Calculated properties

We ran r2SCAN meta-GGA on AgMo2O6 in Pmmn and found that its cell volume per atom is 14.2 Å^3/atom.
We ran r2SCAN+U on CaCoF₆ in R-3 (remark: the magnetic order is undecided) and found that its magnetic moment is 0.12 μ_B/atom.
When MoO₃Rb in Fd-3m (without spin polarization) is calculated with r2SCAN meta-GGA, the ρ_calc is 5.17 g/cc, the atomization energy per atom is 5.00 eV per atom and the DOS at EF is 1.333 per eV per atom.
We ran r2SCAN meta-GGA on Ir₂Lu₂Sc in R-3 and found that its enthalpy of formation is -0.91 eV per atom.